Simulation summary

With vdW-DF2, we obtain for RuO4 on the bare TiN(100) surface (intact molecule, surface coverage 0.86 nm^-2) (remark: partly dissociated, with a bond stretched by over 18%) a closest bonding distance of adsorbate O to surface Ti of 1.75 Å.